non-crystalline In–Ga–Zn oxide with [In]:[Ga]:[Zn] = 10:1:1, O atom (bonded to 2 In and 1 Zn; 3.99 Å from the defect) at an O vacancy holding one H (charge -1; as H on metal; the missing O was bonded to 4 In; nearest metals In at 1.7 Å, In at 1.9 Å, In at 2.6 Å, In at 2.6 Å and In at 4.0 Å) by LAK on r²SCAN geometries (remark: such values missed their lab check; a learned potential made the glass; it may ionize in a larger cell; metals trap two of the electrons, and in HSE06 such forms are almost never as stable as charge +1) -> ¹⁷O NMR quadrupolar coupling parameter C_Q 2.67 MHz
amorphous InGaZnO4 (cooled at 3 K/ps), O atom (bonded to 1 In, 1 Ga and 2 Zn; 3.04 Å from the defect) at an O vacancy (charge +2; the missing O was bonded to 2 In and 2 Zn; nearest metals Zn at 2.1 Å, In at 2.2 Å, In at 2.3 Å, Zn at 2.5 Å and Ga at 2.7 Å) by HSE06 on r²SCAN geometries (remark: such values missed their lab check; a learned potential made the glass; includes a lasting rearrangement of the glass) -> ¹⁷O NMR quadrupolar coupling parameter C_Q -3.36 MHz
the reaction HCOOH* → CHOH* + O* on Rh(111) precovered with 1.9 (EtCp) per nm², 1.57 nm² cell by harmonic transition-state theory on rev-vdW-DF2 (remark: this method missed its lab check on clean surfaces' barriers; any barrier to entering the layer is left out) -> log10 of the reactive sticking probability at 300 °C, assuming no blocking by the layer -6.4
K substituting for Au at the Σ7 (321)[-111] symmetric tilt grain boundary in fcc Au, one K atom per 0.32 nm² of boundary, pulled along its normal at 0 K with the lateral lattice held, 44-site bicrystal 5.1 Å across at its narrowest with boundaries 12 Å apart by r2SCAN meta-GGA (remark: not checked against measurements; a rearranged structure's, as it gave way in part first, so it may depend much on the loading steps; usually a few % past an instability) -> peak normal stress σ_max in an ab initio tensile test 7.1 GPa